HSE06 predicts that the point defect V(La) in A-type lanthanum(III) oxide (charge -2, spin 1/2, about Cs symmetry, nucleus: La with 8 O at 2.34 to 2.88 Å, 2.75 Å from the atom with the most spin) (remark: this charge is never the stable one; the state is in doubt; the isotropic part lacks core polarization) has a ¹³⁹La isotropic hyperfine coupling constant of -22.2 MHz and a ¹³⁹La dipolar hyperfine term A_dip (A∥ = A_iso + 2A_dip) of -1.54 MHz.